DFT results

Calculations on the Hf4IrAs(101) surface [P4/mcc] (film 4.2 angstroms in thickness) with PBEsol yield a density of states within about 0.2 eV of the Fermi level of 0.995 states/eV per atom.

Calculations on the dicobalt germanide(100) surface [Pnma] (film 9.9 angstroms in thickness) with HSE06 yield a density of states within about 0.2 eV of the Fermi level of 0.161 states/eV per atom, a spin polarisation near the Fermi level of 34.19 % and a largest spin moment on one atom of 2.025 μB.

Calculations on the TaMo(010) surface [C2/m] (film 4.5 angstroms in thickness) with r2SCAN yield a density of states within about 0.2 eV of the Fermi level of 1.312 states/eV per atom.

With vdW-DF2, we obtain for Ag8In [I4/mmm] a density of states within about 0.2 eV of the Fermi level of 0.265 states/eV per atom.